{"formula": "c-Si", "case": "interstitial O atom, charge 0, C2 symmetry, local vibrational mode: the highest of 2, an asymmetric Si-O-Si stretch", "xc": "r²SCAN", "Δω_harm (¹⁶O → ¹⁸O at the defect O) [1/cm]": -53.2}
{"formula": "4H-SiC", "sg": "No. 186", "case": "P-on-C substitution neighboring an interstitial H atom, 4H polytype, charge 0, Cs symmetry, local vibrational mode: the 3rd highest of 3", "xc": "r²SCAN", "Δω_harm (H→D at the defect) [1/cm]": -341.9, "harmonic H/D frequency ratio with the defect's H replaced by D": 1.343}